First-principles data

| Formula | Space group | Case | Theory | Result | experimental value |
|---|---|---|---|---|---|
| MnPa2O6 | Immm | - | r²SCAN+U | theoretical minimum direct band gap 2.71 eV | - |
| CaTeO4 | Pbcn | - | HSE06 | theoretical minimum direct band gap 4.36 eV | - |
| CsLuO2 | R-3m | - | r²SCANh | theoretical minimum direct band gap 3.89 eV; ρ 8.01 g/cm³; energy relative to competing phases 4 meV/atom | CsLuO2 (phase not stated): density 7.8 g/cm³ |
| InNaSi2O6 | C2/c | - | r2SCAN | theoretical minimum direct band gap 4.60 eV | - |
| Mg(OH)2·H2O | Pc | - | r²SCAN+rVV10 | theoretical minimum direct band gap 5.58 eV | - |
| IrB3S3 | R3m | - | HSE06 | theoretical minimum direct band gap 3.13 eV | - |
| Mo2KCl4F3 | C2 | - | HSE06 | theoretical minimum direct band gap 3.76 eV | - |
| diantimony trioxide | P63 | - | PBE | theoretical minimum direct band gap 3.44 eV | Sb2O3 (orthorhombic, Pccn): optical gap 3.3 eV |
| InLu3O6 | C2/m | - | HSE06 | theoretical minimum direct band gap 4.54 eV; ρ 9.54 g/cm³ | - |
| cobalt(IV) fluoride | I41/a | - | r²SCAN+U | theoretical minimum direct band gap 1.18 eV | - |
| thallous iodide | F-43m | without spin polarization | r2SCAN | theoretical minimum direct band gap 3.13 eV | TlI (Cmcm): band gap 2.8 eV |
| MgCs6Si8 | Pa-3 | - | HSE06 | theoretical minimum direct band gap 2.39 eV | - |
| Al2MgTe4 | P-42m | - | HSE06 | theoretical minimum direct band gap 2.38 eV | - |
| TaAgS3 | Cmcm | - | HSE06 | theoretical minimum direct band gap 0.72 eV | - |
| Mo3K2S13 | Cm | - | r2SCAN | theoretical minimum direct band gap 1.52 eV | - |
| ZrCrCuSe4 | P4122 | - | r²SCAN+rVV10 | theoretical minimum direct band gap 0.20 eV | - |
| MgNiSi2O6 | C2/c | - | r²SCAN+U | theoretical minimum direct band gap 4.65 eV | - |
| copper(II) oxysulfate | C2/m | - | r²SCAN+D4 | theoretical minimum direct band gap 0.81 eV | - |
| calcium carbonate | P212121 | - | HSE06 | theoretical minimum direct band gap 7.14 eV | - |
| PdBa2O2 | I4/mmm | - | HSE06 | theoretical minimum direct band gap 1.32 eV; ρ 6.78 g/cm³ | - |
| InCs2SbI6 | C2/m | - | HSE06 | theoretical minimum direct band gap 0.41 eV | - |
| HgBaK2Sb2 | Pmc21 | - | HSE06 | theoretical minimum direct band gap 0.33 eV | - |
| La2SeCl2F2 | R-3m | - | HSE06 | theoretical minimum direct band gap 3.67 eV | - |
| MnSrOF4 | P21/m | - | r²SCAN+U | theoretical minimum direct band gap 2.16 eV | - |
| Eu4CaBr4F6 | I4/mmm | - | r2SCAN | theoretical minimum direct band gap 1.26 eV | - |
| LaBa2NaTe4 | I-42d | without spin polarization | r²SCAN+rVV10 | theoretical minimum direct band gap 1.65 eV | - |
| Na2SiO3 | Cmc21 | - | HSE06 | theoretical minimum direct band gap 5.99 eV; ρ 2.62 g/cm³; energy relative to competing phases -46 meV/atom | density 2.614 g/cm³ |
| CdHfO3 | R3c | - | HSE06 | theoretical minimum direct band gap 4.07 eV; ρ 8.80 g/cm³; energy relative to competing phases 7 meV/atom | - |
| Tl3KBr4 | Pm-3m | - | HSE06 | theoretical minimum direct band gap 2.67 eV | - |
| KBa2Nb3O10 | Amm2 | - | HSE06 | theoretical minimum direct band gap 3.34 eV | - |
| lithium metaaluminate | P63mc | - | r2SCAN | theoretical minimum direct band gap 7.47 eV | - |
| protactinium(V) fluoride | I4/m | - | HSE06 | theoretical minimum direct band gap 6.61 eV | - |